Computed values

Within r²SCAN, the (001) surface of Ni3Sn (space group Pmmn) (slab: large) is found to have an adsorption energy of F by r2SCAN of -0.01 eV.
Within r²SCAN, Ru4Al3(41-50) (space group R-3, #148) (slab: large) is found to have an adsorption energy of F by r2SCAN of -0.95 eV.